Q: What does PBEsol give for YScAl$_4$N$_6$ in Pm, no. 6 (+1.2% axial strain in the [001] direction)?
A: The lattice constant a is 5.250 Å, the lattice constant b is 3.041 Å, the lattice constant c is 7.534 Å, the density is 4.498 g/cm³, the mean distance to the nearest neighbour is 2.096 Å and the shortest distance from Al to its first shell of neighbours is 2.006 Å.

Task: estimate the rMS-RPBEl result for Ti$_4$MoSi$_3$ in Cmmm, no. 65 (under 4 GPa pressure).
Answer: density of states within about 0.2 eV of the Fermi level 0.824 states/eV per atom

Task: estimate the SOGGA result for YCo3Ni2 in P6/mmm (spins up-up-down).
Answer: density of states within about 0.2 eV of the Fermi level 1.726 states/eV per atom, largest spin moment on one atom 0.340 μB and energy relative to the parallel start 90.64 meV per Co atom

Q: What does HSE06 give for Ac2HfN2Se2 in I4/mmm?
A: The volume is 21.1 Å³/atom.

Task: estimate the MACE-MPA-0 (machine-learned potential) result for Ti3Cr2 in R-3m.
Answer: shear modulus (Hill average) 45.81 GPa, Young's modulus (Hill average) 123.2 GPa, elastic constant C11 197.2 GPa, elastic constant C12 97.97 GPa, elastic constant C13 99.54 GPa and elastic constant C33 200.3 GPa

Task: estimate the r2SCAN result for Ru$_3$Co in Immm, no. 71.
Answer: volume 13.4 Å³/atom

Task: estimate the HSE12s result for Ga$_3$AlPAs$_3$ in P3m1, no. 156.
Answer: calculated band gap 1.72 eV

Task: estimate the PET-MAD-S 1.6 (machine-learned potential) result for PdAl$_2$ in Fm$\bar{3}$m, no. 225.
Answer: volume 17.3 Å³/atom

Q: What does r2SCAN give for HfAgZn2 in Fm-3m (on the lattice of LaAgZn2)?
A: The elastic constant C44 is 16.74 GPa, the Poisson's ratio (Hill average) is 0.321, the longitudinal speed of sound in a polycrystal is 2.246 km/s, the transverse speed of sound in a polycrystal is 1.153 km/s and the elastic Debye temperature is 140.0 K.

Q: What does r2SCAN give for In$_2$SeS in P2/m, no. 10 (remark: doubtful: it relaxed to a cell whose proportions differ from the given one's by over 8%)?
A: The electron effective mass is 0.32 m_e.

Task: estimate the MVS result for WMoPd4 in P4/mmm (+3% shear strain between [001] and [110]).
Answer: reflectance at 589 nm 64.03 %, refractive index at 589 nm 2.358, extinction coefficient at 589 nm 3.866, refractive index at 193 nm 0.977 and extinction coefficient at 193 nm 2.412

Task: estimate the SevenNet-0 (machine-learned potential) result for InGa$_3$PSb$_3$ in P3m1, no. 156.
Answer: shear modulus (Hill average) 15.40 GPa, Young's modulus (Hill average) 40.94 GPa, elastic constant C11 57.03 GPa, elastic constant C12 28.73 GPa, elastic constant C13 29.05 GPa and elastic constant C33 75.19 GPa